DFT results

short-circuited IrO2(100)/Pca2_1-Hf0.5Zr0.5O2(001)/IrO2(100) heterostructure with each electrode terminated by its O plane, 8 cation planes thick, ordered alloy, rutile IrO2 strained to fit the film, abrupt single-domain model, polarization counted from cubic fluorite, with 1 O added for each outermost cation at its top interface, polarized away from the top interface
functional: LDA on r2SCAN+rVV10 geometries
remark: not checked against measurements; the film became distorted at an interface; the reference film became distorted at an interface; includes any change in the interface's reconstruction
O insertion energy at the stoichiometric interface (μO from O2 at 0 K, no correction applied): 0.19 eV per O added

FE Hf0.5Zr0.5O2(111) (Pca2_1) between (111)-oriented iridium plates with no voltage across them, 6 cation planes thick, ordered alloy, fcc Ir strained to fit the film, abrupt single-domain model, polarization counted from cubic fluorite, with 1 O added for each outermost cation at its top interface, polarized away from the top interface
functional: PBEsol with a finer k-mesh on r2SCAN+rVV10 geometries
remark: not checked against measurements; includes any change in the interface's reconstruction
O insertion energy at the stoichiometric interface (μO from O2 at 0 K, no correction applied): -0.99 eV per O added